Simulation summary

Calculations on CuCd2InS4 (space group I-42m, no. 121) with r2SCAN meta-GGA yield a compression modulus of 67 GPa.
Calculations on Pt6NiZn2 (space group Fmmm) with PET-OMat-S (machine-learned potential) yield a compression modulus of 204 GPa.
With PET-OMat-S (machine-learned potential), we obtain for Ti5RhPd4 (space group P4/mmm, no. 123) a compression modulus of 151 GPa.
With MACE-MPA-0 (machine-learned potential), we obtain for TiTaW2 (space group F-43m, no. 216) a compression modulus of 228 GPa.
With DFT (PBEsol), we obtain for ordered BeSiP0.5As1.5 (space group C2, no. 5) a compression modulus of 86 GPa.
Calculations on Sr4Cu3AgZn2 (space group Cm) with MACE-MPA-0 (machine-learned potential) yield a compression modulus of 30 GPa.
With DFT (PBEsol), we obtain for ordered Sn0.5Ge2Si0.5N4 (space group F-43m, no. 216) a compression modulus of 232 GPa.
With SevenNet-l3i5 (machine-learned potential), we obtain for Hf4C2AsS (space group P-6m2, no. 187) a compression modulus of 167 GPa.
Calculations on CaCo2Sn2 (space group I4/mmm) with PET-OMat-S (machine-learned potential) yield a compression modulus of 73 GPa.
With r2SCAN meta-GGA, we obtain for Ta7NbN6 (space group C2/m) a compression modulus of 325 GPa.
With DFT (PBEsol), we obtain for Sr2Au2PAs (space group P-6m2) a compression modulus of 68 GPa.
With PET-OMat-S (machine-learned potential), we obtain for BaSr2In3 (space group P4/mmm) (remark: doubtful: it relaxed to a cell whose proportions differ from the given one's by over 8%) a compression modulus of 30 GPa.
With BEEF-vdW, we obtain for B2NP (space group P-4m2, no. 115) a compression modulus of 223 GPa.
Calculations on YNiAlGa (space group Cmc2_1, no. 36) with DFT (PBEsol) yield a compression modulus of 100 GPa.
With DFT (PBEsol), we obtain for Zn2GeTe4 (space group I-42m) a compression modulus of 32 GPa.
With DFT (PBEsol), we obtain for TiCoPtAl (space group I-4m2, no. 119) a compression modulus of 206 GPa.
With PET-OMat-S (machine-learned potential), we obtain for ordered In0.8Ga0.2Te0.6Se0.4 (space group R-3m, no. 166) a compression modulus of 42 GPa.
With DFT (PBEsol), we obtain for Cu2GeSTe2 (space group Imm2, no. 44) a compression modulus of 64 GPa.
With DFT (PBEsol), we obtain for MgY2CrB (space group P4/mmm) a compression modulus of 70 GPa.
With MACE-MPA-0 (machine-learned potential), we obtain for AlBi2Se4 (space group Pbam) a compression modulus of 27 GPa.
Calculations on Sr2GaSbP (space group P2_1/m, no. 11) with DFT (PBEsol) yield a compression modulus of 26 GPa.
Calculations on MnFeAl (space group I4mm, no. 107) with PET-OMat-S (machine-learned potential) yield a compression modulus of 152 GPa.
Calculations on Ti5In6 (space group Immm) with PET-OMat-S (machine-learned potential) yield a compression modulus of 83 GPa.
With DFT (PBEsol), we obtain for CaZn2Sn2 (space group I4/mmm) a compression modulus of 55 GPa.
Calculations on Y3PdZn2 (space group P4/mmm, no. 123) with DFT (PBEsol) yield a compression modulus of 76 GPa.
With DFT (PBEsol), we obtain for Co2AgAl3 (space group P4/mmm) a compression modulus of 151 GPa.
With PET-OMat-S (machine-learned potential), we obtain for Ta3VIr2Co4 (space group Amm2, no. 38) a compression modulus of 240 GPa.
With PET-OMat-S (machine-learned potential), we obtain for TiRh8 (space group I4/mmm, no. 139) a compression modulus of 231 GPa.
Calculations on Ta2WCo12 (space group I4/m, no. 87) with PET-OMat-S (machine-learned potential) yield a compression modulus of 196 GPa.
With DFT (PBEsol), we obtain for CuAg5Sn2Sb2 (space group Pm, no. 6) a compression modulus of 86 GPa.
Calculations on SrGe2O5 (space group P-1) with MACE-MPA-0 (machine-learned potential) yield a compression modulus of 118 GPa.
With PET-OMAD-S (machine-learned potential), we obtain for Ag4Hg2Sn2Se3STe4 (space group Cm) a compression modulus of 45 GPa.